Calculated properties

r²SCAN on RPBE geometries predicts that substitutional Ar (Ni site) at the 1/2⟨110⟩ dislocation of edge character in nickel (Fm-3m, No. 225) (b = 1/2⟨110⟩, line direction ⟨112⟩, slip plane (111), defect spacing of 8.7 Å along the line) (remark: this method missed its lab check) has a binding energy to the dislocation (positive = attractive) of 1.42 eV.
r²SCAN predicts that Fe_i at the core of the undissociated 60° dislocation in silicon (Fd-3m, No. 227) (Burgers vector 1/2⟨110⟩, line along ⟨110⟩, glide plane (111), core structure: glide set, with a 5/7 ring and its core atoms paired along the line, one defect per 15.4 Å of line) (remark: this method missed its lab check; an electronic state is unsure) has a segregation energy to the dislocation with E_F at VBM + 0.21 eV, sign chosen so that positive means attraction of 0.30 eV and a segregation energy to the dislocation with E_F at VBM + 0.34 eV, sign chosen so that positive means attraction of 0.30 eV.
r²SCAN on PBEsol geometries gives Ti_Ru at a basal <a>-type edge dislocation in ruthenium (P63/mmc, No. 194) (b = 1/3⟨11-20⟩, line direction ⟨1-100⟩, slip plane (0001), one defect per 9.3 Å of dislocation line) (remark: this method missed its lab check in other metals) a binding energy to the dislocation (positive = attractive) of 1.21 eV.
r²SCAN on PBEsol geometries gives substitutional Nb (Mo site) at the 1/2⟨111⟩ dislocation of edge character in molybdenum (Im-3m, No. 229) (b = 1/2⟨111⟩, line direction ⟨112⟩, slip plane (110), defect spacing of 7.7 Å along the line) (remark: this method missed its lab check in other metals) a binding energy to the dislocation (positive = attractive) of 0.34 eV.
HSE06 on r²SCAN geometries predicts that nickel interstitial at the As-core 30-degree Shockley partial in gallium arsenide (F-43m, No. 216) (Burgers vector 1/6⟨112⟩, line along ⟨110⟩, glide plane (111), core structure: glide set, with its core atoms paired along the line, one defect per 16.0 Å of line) (remark: the same calculation in r2SCAN missed its lab check in Si) has a dislocation binding energy of the defect with charge 0, positive if attractive of 0.43 eV.
RPBE gives substitutional Fe on the Co site at a prismatic ⟨a⟩ edge dislocation in cobalt (P63/mmc, No. 194) (1/3⟨11-20⟩(1-100) slip system, line direction ξ = [0001], 1 defect per 8.2 Å of line length) (remark: the same calculation in r2SCAN missed its lab check in other metals) a binding energy to the dislocation (positive = attractive) of 0.36 eV.
HSE06 on r²SCAN geometries predicts that O substituting for N at an a-type threading edge dislocation (TED) in gallium nitride (P63mc, No. 186) (Burgers vector 1/3⟨11-20⟩, line along [0001], glide plane (1-100), core structure: 5/7 ring, one defect per 10.4 Å of line) (remark: the same calculation in r2SCAN missed its lab check in Si) has a segregation energy to the dislocation with E_F at VBM + 1.6 eV, sign chosen so that positive means attraction of 0.95 eV and a segregation energy to the dislocation with E_F at VBM + 2.8 eV, sign chosen so that positive means attraction of 2.77 eV.
HSE06 on r²SCAN geometries gives B on Ge's site at the Lomer edge dislocation in Ge (Fd-3m) (Burgers vector 1/2⟨110⟩, line along ⟨110⟩, glide plane (001), core structure: 5/7 ring, one defect per 16.1 Å of line) (remark: the same calculation in r2SCAN missed its lab check in Si; an electronic state is unsure; the crystal between the cell's cores is strongly sheared) a dislocation binding energy of the defect with charge -1, positive if attractive of 0.76 eV.
RPBE on PBEsol geometries predicts that interstitial B at the 1/2⟨111⟩ edge dislocation in Ta (Im-3m) (Burgers vector 1/2⟨111⟩, line along ⟨112⟩, glide plane (110), one defect per 8.0 Å of line) (remark: the same calculation in r2SCAN missed its lab check) has a binding energy to the dislocation (positive = attractive) of 0.82 eV.
PBEsol predicts that zinc replacing platinum at the 60-degree (1/2)⟨110⟩ dislocation in platinum (Fm-3m, No. 225) (b = 1/2⟨110⟩, line direction ⟨110⟩, slip plane (111), defect spacing of 8.3 Å along the line) (remark: the same calculation in r2SCAN missed its lab check in other metals; only the best place tried, as it's hardly bound or is repelled) has a binding energy to the dislocation (positive = attractive) of 0.00 eV.
PBEsol predicts that interstitial He at the 1/2⟨110⟩ 60° dislocation in Rh (Fm-3m) (Burgers vector 1/2⟨110⟩, line along ⟨110⟩, glide plane (111), one defect per 8.0 Å of line) (remark: the same calculation in r2SCAN missed its lab check in other metals) has a binding energy to the dislocation (positive = attractive) of 1.63 eV.
r²SCAN on PBEsol geometries predicts that Ge on W's site at the 1/2⟨111⟩ screw dislocation in W (Im-3m) (Burgers vector 1/2⟨111⟩, line along ⟨111⟩, one defect per 8.2 Å of line) (remark: this method missed its lab check) has a binding energy to the dislocation (positive = attractive) of 0.98 eV.
RPBE on PBEsol geometries gives 1/2⟨110⟩ edge dislocation with an N interstitial in copper (Fm-3m, No. 225) (b = 1/2⟨110⟩, line direction ⟨112⟩, slip plane (111), defect spacing of 8.7 Å along the line) (remark: the same calculation in r2SCAN missed its lab check) a binding energy to the dislocation (positive = attractive) of 0.35 eV.
r²SCAN on PBEsol geometries predicts that gold replacing iridium at the 60-degree (1/2)⟨110⟩ dislocation in iridium (Fm-3m, No. 225) (b = 1/2⟨110⟩, line direction ⟨110⟩, slip plane (111), defect spacing of 8.1 Å along the line) (remark: this method missed its lab check in other metals) has a binding energy to the dislocation (positive = attractive) of 0.81 eV.
dielectric-dependent r²SCAN hybrid on r²SCAN geometries gives Al_i at the Si-terminated core of the 90° Shockley partial of a basal-plane dislocation in silicon carbide (P63mc, No. 186) (4H polytype, Burgers vector 1/3⟨1-100⟩, line along ⟨11-20⟩, glide plane (0001), core structure: glide set, with the double-period reconstruction, one defect per 12.3 Å of line) (remark: the same calculation in r2SCAN missed its lab check in Si) a dislocation binding energy with the Fermi level at the middle of the band gap, positive if attractive, defect charge +3 in the bulk and +1 at the dislocation core of 1.95 eV.
PBEsol gives 1/2⟨110⟩ edge dislocation with an B interstitial in aluminum (Fm-3m, No. 225) (b = 1/2⟨110⟩, line direction ⟨112⟩, slip plane (111), defect spacing of 9.8 Å along the line) (remark: the same calculation in r2SCAN missed its lab check) a binding energy to the dislocation (positive = attractive) of 0.50 eV.
r²SCAN on RPBE geometries predicts that Cr on Fe's site at the 1/2⟨111⟩ screw dislocation in Fe (Im-3m) (Burgers vector 1/2⟨111⟩, line along ⟨111⟩, one defect per 7.4 Å of line) (remark: this method missed its lab check; relaxed with another moment than this method's; only the best place tried, as it's hardly bound or is repelled; functionals differ widely in iron) has a binding energy to the dislocation (positive = attractive) of -0.05 eV.